DFT results

amorphous indium gallium zinc oxide with an atomic ratio of In:Ga:Zn = 1:2:1, Ga atom (bonded to 4 O; to 5 O without the defect; 2.25 Å from the defect) at an O vacancy (charge +2; the missing O was bonded to 3 Ga; nearest metals Ga at 2.0 Å, Ga at 2.1 Å, Ga at 2.2 Å, Zn at 2.7 Å and Zn at 3.1 Å) by DFT (r2SCAN) (remark: such values missed their lab check; a learned potential made the glass) -> quadrupole coupling C_Q of ⁷¹Ga 25.5 MHz, field-gradient asymmetry η 0.24
polar orthorhombic (Pca21) ZrO2 with Lu on 6.25% of the cation sites and Ta on 6.25% of the cation sites, stress-free, one quasi-random Zr28Lu2Ta2O64 cell, uniform polarization reversal with the polar and spacer layers swapping roles by DFT (r2SCAN) (remark: not checked against measurements; another path to the same state is lower) -> switching barrier 67.8 meV per formula unit
clean Si(111)-2×2 with adatoms, reaction SiH3Cl(g) → SiH3* + Cl* (dissociative adsorption; SiH3 goes to the Si rest atom and Cl to the Si adatom) at an adatom and the nearest rest atom (bare Si and bare Si), simulation cell of area 1.54 nm² by r²SCAN+rVV10 (remark: its k-points omit Γ, so the gap may be too wide) -> highest occupied level of the slab (before the step, relative to vacuum) -5.12 eV, lowest unoccupied level of the slab (before the step, relative to vacuum) -4.34 eV
amorphous indium gallium zinc oxide with an atomic ratio of In:Ga:Zn = 1:1:2, Ga atom (bonded to 4 O at 1.79 to 1.87 Å), pristine, quenched model 6 by LAK on r²SCAN geometries (remark: such values missed their lab check; a learned potential made the glass) -> quadrupole coupling C_Q of ⁷¹Ga -16.9 MHz